Ni2In-type CaF<sub>2</sub> was studied in AM05 (remark: doubtful: it includes the strain energy of another functional's geometry), where its energy relative to the fluorite structure equals 206.2 meV/atom.